DFT results

optB88-vdW//rev-vdW-DF2 run on the reaction CH3CO* → CH3* + CO* on Mo(111) (remark: not checked against measurements) finished: reaction energy relative to isolated adsorbed species, without coadsorbate interactions = -0.30 eV
RPBE//rev-vdW-DF2 run on CH2C(C)C(C)CO(a) → CH2C(C)CC(a) + CO(a) on the ruthenium (0001) surface (remark: not checked against measurements) finished: reaction energy relative to isolated adsorbed species, without coadsorbate interactions = -0.62 eV